First-principles data

At the DFT (PBE) level, ordered MgAl0.5In0.5 in P2/m (remark: doubtful: it includes the strain energy of another functional's geometry) shows a ΔH_mix relative to MgAl (R-3m) and MgIn (R-3m) of 27.34 meV atom⁻¹.